Simulation summary

At the PBEsol level, MgHfH<sub>4</sub> (R-3m) shows a density of 6.71 g/cm³ and a states at Fermi level of 0.12 per eV per atom.
At the r2SCAN+rVV10 level, NaSn2Sb2 (R-3m) shows a volume of 30.3 Å³/atom.
According to r2SCAN, Ba<sub>3</sub>Al<sub>2</sub>As<sub>4</sub> (Pnma) has a density of 4.79 g/cm³, an energy above competing phases of -13 meV/atom and a cohesive energy of 3.93 eV/atom. As measured, Ba3Al2As4 (orthorhombic) has a density of 4.909 g/cm³ (200 K, from X-ray cell).
According to r2SCAN, TlLaSnCl6 (P3) has an electronic permittivity of 4.36.